First-principles data

Compound, Space group, Functional, V_zz(Hf) [×10²¹ V/m²], EFG asymmetry (Hf), Absolute value of the nuclear quadrupole coupling constant of hafnium [MHz], Highest zero-field quadrupole resonance frequency of the Hf nuclei [MHz], V_zz(Sb) [×10²¹ V/m²], EFG asymmetry (Sb)
HfSbS, C2/m, r²SCAN, 13.7, 0.00, 1116, 239, -24.7, 0.73